Simulation summary

crystal & system & method & Bader atomic charge q(Ru) in the electronic ground state [e] & Ru Bader charge (core-hole state, incl. hole charge) [e] \\
\hline
Ru(0001), with a quarter layer of O in hcp hollows (2×2) & surface Ru atom (bonded to 9 Ru, and to O of the adsorbate; 1.2 Å below the adsorbate-free surface's top heavy atom) beside intact adsorbed MeOH, coverage 0.99 per nm² & r²SCAN on r²SCAN+rVV10 geometries & 0.15 & -0.15 \\